A defect pair of a Hf-for-Al substitution and a Hf-for-Al substitution (Hf_Al–Hf_Al) in alpha-Al2O3 (charge +1, spin 1/2, about D3 symmetry, nucleus: Al with 6 O at 1.81 to 2.00 Å, 2.92 Å from the atom with the most spin, mean of 6 alike) was studied in r²SCAN on HSE06 geometries, where its quadrupole coupling eQVzz/h of ²⁷Al equals 2.36 MHz and its net spin on the atom (in its Voronoi cell) equals 0.002 electrons.

Within PBEsol on HSE06 geometries, a defect pair of a Ti-for-Al substitution and a Mg-for-Al substitution (Ti_Al–Mg_Al) in wurtzite AlN (space group P63mc) (charge +1, spin 1/2, about Cs symmetry, nucleus: Al with 4 N at 1.87 to 1.91 Å, 1.91 Å from the atom with the most spin) is found to have a quadrupole coupling eQVzz/h of ²⁷Al of 4.34 MHz and a net spin on the atom (in its Voronoi cell) of 0.002 electrons.